Computed values

compound  symmetry  system  theory  DOS within ~0.2 eV of E_F [states/eV per atom]
PdNiGe2  Pmn2_1, orthorhombic  (100) slab, 5.3 Å film  r²SCAN  0.404